DFT results

Q: What does DFT-PBEsol give for Co<sub>4</sub>HfSi<sub>4</sub>Zr (space group No. 65)?
A: The E<sub>f</sub> is -0.87 eV per atom.

Q: What does SevenNet-l3i5 (machine-learned potential) give for LiNaO<sub>2</sub> (space group No. 156)?
A: The E<sub>f</sub> is -1.16 eV per atom.

Task: estimate the DFT-r2SCAN result for Ba<sub>3</sub>O<sub>7</sub>Ru<sub>2</sub> (space group No. 139) (remark: doubtful: it includes the strain energy of another functional's geometry).
Answer: E<sub>f</sub> -2.19 eV per atom

Task: estimate the SevenNet-0 (machine-learned potential) result for LaNaO<sub>6</sub>Zr<sub>2</sub> (space group No. 38).
Answer: E<sub>f</sub> -3.13 eV per atom

Task: estimate the DFT-PBE result for AlIn<sub>2</sub>N<sub>3</sub> (space group No. 146).
Answer: E<sub>f</sub> -0.31 eV per atom

Q: What does PET-OMat-S (machine-learned potential) give for W2SeTe3 (space group P-3m1) (remark: doubtful: it includes the strain energy of another functional's geometry)?
A: The E<sub>f</sub> is -0.17 eV per atom.

Task: estimate the PBEsol+D3(BJ) result for cubic perovskite Cl<sub>3</sub>CsPb.
Answer: E<sub>f</sub> -1.76 eV per atom

Task: estimate the revTPSS result for oP10-B<sub>4</sub>Fe.
Answer: E<sub>f</sub> -0.20 eV per atom

Q: What does rev-vdW-DF2 give for Bi3V3N8 (space group Pm) (remark: doubtful: it includes the strain energy of another functional's geometry)?
A: The E<sub>f</sub> is -0.12 eV per atom.

Q: What does DFT-PBE give for CuSn<sub>4</sub> (space group No. 68)?
A: The E<sub>f</sub> is 0.03 eV per atom.

Task: estimate the PBE+D3(BJ) result for Mo<sub>3</sub>NbS<sub>6</sub>Se<sub>2</sub> (space group No. 6).
Answer: E<sub>f</sub> -0.95 eV per atom

Q: What does PBE+U give for Cr3MnP4O16 (space group Pm)?
A: The E<sub>f</sub> is -2.53 eV per atom.